r2SCAN gives In2AlGaSe4 (space group #5) an E_f of -0.66 eV atom⁻¹. HSE06 gives NaLiGeF6 (space group #149) a calculated lowest direct band-gap energy E_dir of 9.037 eV. r2SCAN+SOC gives ScZr3 (space group P4/mmm) a volume of 23.7 Å^3/atom. SevenNet-0 (machine-learned potential) gives In3BP3As (space group R3m) a volume of 23.2 Å^3/atom.